Simulation summary

formula	symmetry	case	theory	remark	result
ZnInGaO4	R3m	Na on In's site, ordered model, charge -2	r²SCAN	-	d(Na–O) for the 6 closest O atoms 2.35 Å; k_stretch(Na–O) for the 6 nearest O atoms 1.0 eV/Å²
CH2NH dissociation into CH2N and H on Al3Ti(110)	-	-	non-spin-polarized r²SCAN+rVV10//rev-vdW-DF2 in VASP	the same calculation in rev-vdW-DF2 missed its lab check; these minima needn't be the lowest	forward reaction barrier relative to the local minimum directly before the TS 0.796 eV; intrinsic reverse barrier from the local minimum adjoining the transition state on the product side 0.679 eV
CH3NH(a) → CH2NH(a) + H(a) on the Mo(321) facet	-	-	optB88-vdW//rev-vdW-DF2	not checked against measurements	reaction energy relative to isolated adsorbed species, without coadsorbate interactions -0.13 eV
cubic BAs	F-43m	Mo on B's site, charge -1	PBEsol	from a small supercell, whose images affect the defect strongly	d(Mo–As) for the 4 closest As atoms 2.31 Å; k_stretch(Mo–As) for the 4 nearest As atoms 17.2 eV/Å²
Ge(100)-(2×1):H with one H bonded to each Ge of every dimer	-	band of the symmetric N-C stretch of CH3 bonded to N (mixed with the rock of CH3 bonded to N; one mode per cell) at the reacting site after the step Ge-H* + SiMe3(NMe2) → Ge-NMe2* + SiHMe3, 1.3 nm² cell	rev-vdW-DF2	the product may have lower forms	mean bond distance of the stretching bonds 1.457 Å
m-hafnia	-	Au interstitial defect, net spin 0 μB at charge +1 and 1 μB at charge 0	HSE06 + one-dimensional multiphonon theory	one charge is never the lowest (negative U); from an extrapolated curve; near or past the s-wave limit, so it only shows fast capture; such values missed their lab check badly, and real capture can be far faster	direct multiphonon electron capture cross-section at room temperature, charge state +1 1.3e-13 cm²; direct multiphonon electron capture cross-section at 150 K, charge state +1 2e-13 cm²; direct multiphonon electron capture cross-section at 450 K, charge state +1 1.1e-13 cm²; electron capture coefficient C_n at room temperature by direct multiphonon capture, initial charge state +1 1.2e-06 cm³/s; E_σ for electron capture near 300 K, initial charge state q = +1 -0.01 eV
non-crystalline In–Ga–Zn oxide with [In]:[Ga]:[Zn] = 2:1:1	-	O atom (bonded to 2 In and 1 Ga; to 3 In and 1 Ga without the defect; 2.22 Å from the defect) at an O vacancy (charge +2; the missing O was bonded to 2 In and 1 Ga; nearest metals In at 2.2 Å, Ga at 2.7 Å, Zn at 2.7 Å, In at 2.7 Å and Zn at 3.0 Å)	r²SCAN	such values missed their lab check; a learned potential made the glass	oxygen-17 quadrupolar coupling C_Q -4.11 MHz; η (EFG) 0.65
RhCl3* + AlH2* → AlH2Cl* + RhCl2* on Rh(111)	-	-	harmonic transition-state theory on r²SCAN+rVV10//rev-vdW-DF2	the same calculation in rev-vdW-DF2 missed its lab check on barriers; a bond is so stretched that an adsorbate may be little more than its pieces; only an estimate, as no saddle converged; the slab's lower magnetic state isn't used	200 °C forward rate constant per site at unit coverages, log10(k/s⁻¹) 11.1; 300 °C forward rate constant per site at unit coverages, log10(k/s⁻¹) 11.3; 400 °C forward rate constant per site at unit coverages, log10(k/s⁻¹) 11.4; log10 of the reverse rate constant in s⁻¹ at 300 °C, per site at unit coverages 2.1